First-principles data

Calculations on monoclinic MgSb4Se7 (C2/m) with HSE06 yield a calculated minimum direct band gap of 0.73 eV and a calculated band gap including spin-orbit coupling of 0.58 eV.
With r²SCAN+rVV10, we obtain for monoclinic Sn8S7C8N8SeF8 (Cm) a cell volume per atom of 19.6 Å³/atom.
With G0W0 from r²SCAN, we obtain for anti-bixbyite Mg3N2 a calculated spin-orbit-corrected G0W0 minimum direct gap of 3.29 eV and a calculated direct QP gap minus fundamental QP gap (G_0W_0, SOC included) of 0.00 eV.
With r2SCAN, we obtain for monoclinic lead zirconium titanium oxide (Pb5Zr4TiO15) (Cm) a magnetization M of 0.00 μB per atom.
With r2SCAN, we obtain for orthorhombic cadmium indium bromide (CdInBr3) (Pnma) a magnetization M of 0.00 μB per atom.
With the study of adsorption in HSE06 (starting from r²SCAN's structures), we obtain for the chalcopyrite CdGeP2 (110) surface an oxygen adsorption energy calculated with the HSE06 hybrid functional of 0.55 eV, a sulfur adsorption energy calculated with the HSE06 hybrid functional of -0.04 eV and an oxygen adsorption energy minus sulfur adsorption energy with the HSE06 hybrid functional of 0.59 eV.
Calculations on AlV4C3 MAX phase with OFR2 yield a magnetization M of 0.00 μB per atom.
Calculations on the trigonal Zr9O2N4 (10-11) surface (P-3c1) with r2SCAN yield a surface energy per unit area of 2.10 J m-2.
Calculations on hexagonal niobium selenide (Nb3Se4) (P63/m) with r2SCAN yield a formation energy from the elements of -1.03 eV per atom.
With r²SCAN+rVV10, we obtain for orthorhombic CH2 (Pnma) a formation energy from the elements of -0.18 eV per atom.
With r²SCAN+rVV10, we obtain for monoclinic tantalum palladium telluride (Ta3Pd3Te14) (P21/m) a cell volume per atom of 27.4 Å³/atom.
Calculations on BiSc6Se4 (Cmcm) with r2SCAN yield an E_form of the lowest-energy stoichiometric antisite pair of 3.27 eV.
With r2SCAN, we obtain for tetragonal La2SbO2 (I4/mmm) a magnetization M of 0.00 μB per atom.
With the study of adsorption in HSE06 (starting from r²SCAN's structures), we obtain for the (110) surface of chalcopyrite AgGaS2 (I-42d) an energy of adsorption of CO from the Heyd–Scuseria–Ernzerhof (HSE06) functional of -0.19 eV.
Calculations on germanium at the zinc position (Ge(Zn)) in orthorhombic Zn2SiO4 (Pbca) with the study of a defect in DD-RSH-CAM (with r²SCAN's lattice and size correction) yield an EC − ED (DD-RSH-CAM) of 2.26 eV and a distance of the deepest charge transition level from the closer band edge, calculated with DD-RSH-CAM of 2.26 eV.
Calculations on the triclinic Zn8Ge4Si4BiP15 (-121) surface (P1) with r2SCAN yield a surface energy per unit area of 0.88 J m-2.
Calculations on orthorhombic AlZnON (Pmn21) with r2SCAN yield a cell volume per atom of 11.0 Å³/atom.
With DD-RSH-CAM with spin-orbit coupling, we obtain for La4Mg3O9 (Cc) a calculated bandgap energy of 5.89 eV.
Calculations on interstitial silver (Ag(i)) in trigonal scandium indium oxide (Sc4In2O9) (P-3c1) with r2SCAN (remark: may include the filling of a band, with the framework broken) yield an Ag binding energy (one added atom) of -5.84 eV.
Calculations on Ni6Sn2B (Fm-3m) with r²SCAN+rVV10 yield a magnetization M of 0.00 μB per atom.
With r2SCAN, we obtain for a neutral Y vacancy in rock-salt YS (Fm-3m) (Y-rich) a ΔEf of 1.05 eV.
Calculations on a (010)-oriented surface of orthorhombic Ba2CuSn3 intermetallic (Fmmm) with r2SCAN yield an electron work function of 1.19 eV.
Calculations on triclinic Sn7Fe8La8Ca8GeO48 (P1) with r²SCAN+U yield a cell volume per atom of 12.3 Å³/atom.
With r2SCAN, we obtain for a (001)-oriented surface of tetragonal magnesium mercury cadmium sulfide (MgHg2CdS4) (I-42m) a VBM depth below vacuum of 6.16 eV.